Calculated properties

CdSiAsP (I212121) | r²SCAN | magnetization M 0.00 μB per atom
LaSc3Te6 (P21/m) | HSE | calculated min. direct gap 0.49 eV
HoNiGe3 (Cmmm) | r²SCAN (remark: 4f moments left out) | magnetization M 0.00 μB per atom
Rh2Ru (I4/mmm), (103)-oriented surface | RPBE (remark: on (103), O next to Ru, H to Rh and Ru) | dissociative chemisorption energy of H2O with fragments on neighbouring sites at the RPBE level -0.07 eV
TmCuPb (P63mc) | GGA-PBEsol | V/N 21.0 Å3/atom
CoRb3F6 (Fm-3m) | r²SCAN+rVV10 | bulk modulus K 46 GPa
K2PtIn (R3m) | r²SCAN | magnetization M 0.00 μB per atom
Ag2HgGeTe3S (Cm), (010) surface | r²SCAN (remark: on (010), next to Hg and Te) | Ea(H2(g) dissociative adsorption, r2SCAN) 1.085 eV | r2SCAN TS energy for H2 dissociation relative to the gas-phase molecule and clean surface 1.08 eV